DFT results

At the PBEsol level, Na2Zn2PAs (#187) shows a formation energy from the elements of -0.38 eV atom⁻¹.
According to r2SCAN, Au3Sn6BiSb2 (C2/m) (-0.75% uniaxial strain along [001]) has a lattice constant a of 7.392 Å, a unit-cell edge length b of 12.73 Å, a c-axis length of 7.065 Å, a ρ of 9.331 g/cc, a mean NN distance of 2.883 Å and a shortest Sn–neighbor distance in the first coordination shell of 2.802 Å.
At the EAM (force field) level, Au5Cu (P4/mmm) shows a lowest optical-branch frequency at the BZ center (negative for an imaginary mode) of 43.48 cm-1.
According to WC, NaAsSe2 (#166) (remark: doubtful) has a directionally averaged hole effective mass (harmonic mean) of 0.564 m_e.
At the PBEsol level, Hf6C (hafnium carbide) (#162) shows a formation energy from the elements of -0.25 eV atom⁻¹.
According to HISS, Ga2TaAsO8 (Cmmm) has a cell volume per atom of 10.0 Å3/atom.
According to PET-OMat-S (machine-learned potential), B2 rhodium aluminide has a cell volume per atom of 13.5 Å3/atom.
According to HSE06, strontium oxide (#194) has a computed bandgap energy of 4.01 eV. In the lab, SrO (Fm-3m) shows a band gap of 5.7 eV.